Simulation summary

Crystal & Space group & experiment & Functional & Result \\
\hline
monoclinic Zr(TeO₃)₂ & P2₁/c & - & r2SCAN & density 5.31 g/cm3; energy relative to competing phases 36 meV per atom; cohesive energy 4.96 eV/atom \\
triclinic ordered Li₂CdSnSe₀.₅S₃.₅ & P1 & - & r2SCAN+rVV10 & density 3.51 g/cm3; energy relative to competing phases 39 meV per atom; cohesive energy 3.48 eV/atom \\
triclinic BaSi₇P₁₀ & P1 & - & r2SCAN+rVV10 & density 2.91 g/cm3; energy relative to competing phases -42 meV per atom; cohesive energy 4.34 eV/atom \\
tetragonal WPd₂ & I4/mmm & - & r2SCAN & density 14.53 g/cm3; energy relative to competing phases 202 meV per atom; cohesive energy 5.27 eV/atom; N(EF) 0.34 per eV per atom \\
trigonal MgAl₂Sb₄I₈ & P3̄m1 & - & r2SCAN+rVV10 & density 4.69 g/cm3; energy relative to competing phases 52 meV per atom; cohesive energy 2.73 eV/atom \\
Mg2SnP2Te & I-4m2 & - & r2SCAN+rVV10 & density 3.63 g/cm3; energy relative to competing phases 42 meV per atom; cohesive energy 3.35 eV/atom \\
monoclinic CeAg₂O₃ & C2/m & - & r2SCAN & density 6.40 g/cm3; energy relative to competing phases 112 meV per atom; cohesive energy 4.86 eV/atom \\
LaHf2Os2 & I4/mmm & - & r2SCAN & density 13.02 g/cm3; cohesive energy 6.96 eV/atom; N(EF) 0.874 per eV per atom \\
spinel-type Li₂MoO₄ & - & Li2MoO4 (R-3): density 3.03 g/cm³ (single crystal) & r2SCAN+U+rVV10 & density 3.93 g/cm3 \\
rhombohedral Ni₇Pt & R3̄m & - & r2SCAN & density 11.01 g/cm3; energy relative to competing phases 96 meV per atom; cohesive energy 4.73 eV/atom; N(EF) 1.15 per eV per atom \\
K5Ba3Bi4Hf4O24 & P-43m & - & LDA & density 7.56 g/cm3; energy relative to competing phases 8 meV per atom; N(EF) 0.36 per eV per atom \\
tetragonal FeB & I4₁/amd & FeB (Pnma): density 6.75 g/cm³ & r2SCAN & density 6.80 g/cm3; energy relative to competing phases 8 meV per atom; cohesive energy 5.68 eV/atom; N(EF) 0.42 per eV per atom \\
InAsP6 & R3m & - & r2SCAN+rVV10 & density 4.06 g/cm3; energy relative to competing phases 67 meV per atom; cohesive energy 3.41 eV/atom; N(EF) 0.09 per eV per atom \\
V2Te & Pmmn & - & r2SCAN & density 7.05 g/cm3; energy relative to competing phases 289 meV per atom; cohesive energy 4.01 eV/atom; N(EF) 0.67 per eV per atom \\
tetragonal Ir₃Si & I4/mcm & density 18.511 g/cm³ (X-ray) & r2SCAN & density 18.31 g/cm3; energy relative to competing phases 29 meV per atom; cohesive energy 6.91 eV/atom; N(EF) 0.58 per eV per atom \\
trigonal Hf₁₃Mo₃N₁₆ & P3m1 & - & r2SCAN & density 12.96 g/cm3; energy relative to competing phases 146 meV per atom; cohesive energy 7.08 eV/atom; N(EF) 0.27 per eV per atom \\